NbAuAl (P63/mmc) was studied in PBEsol, where its elastic constant C33 equals 238.1 GPa, its elastic constant C44 equals 81.93 GPa, its Poisson's ratio (Voigt–Reuss–Hill average) equals 0.305, its polycrystalline P-wave velocity equals 5.076 km/s, its transverse sound velocity v_t of the polycrystalline aggregate equals 2.690 km/s and its θ_D from elastic constants equals 352.1 K.
Within r²SCAN-L, tetragonal Cu3IrTi4 (P4mm) is found to have a mean density of states in a window of roughly ±0.2 eV centred on E_F of 0.695 states/eV per atom.
tetragonal AlZn2Ta (P4/mmm) was studied in HSE06, where its calculated VBM–CBM gap equals 0.00 eV.
tetragonal AlPd2Ta (P4/mmm) (-1% equibiaxial strain in (001)) was studied in MS0, where its mean density of states in a window of roughly ±0.2 eV centred on E_F equals 0.603 states/eV per atom, its average Fermi velocity equals 5.198 10⁵ m/s, its strain energy E_s equals 2.150 meV atom⁻¹ and its avg. in-plane stress (+ = tension) equals -2.110 GPa.
rhombohedral Al5GaN5As (R3) was studied in PBEsol, where its volume per atom equals 12.2 Å³ per atom.
Within PET-MAD-S 1.6+D3(BJ) (machine-learned potential), rhombohedral PtBa2Se (R-3m) is found to have a ΔE_f of -1.55 eV/atom.
Within r²SCAN+rVV10, hexagonal MoSnS2Te2 (P-6m2) is found to have a volume per atom of 24.0 Å³ per atom.
Within PBEsol, ZrSiC2 (P63mc) (-0.75% biaxial strain in the (0001) plane) is found to have a calculated VBM–CBM gap of 0.74 eV.